Computed values

PBEsol+DMFT predicts that MnCoPtAl in F-43m has a computed band-gap energy of 0.00 eV.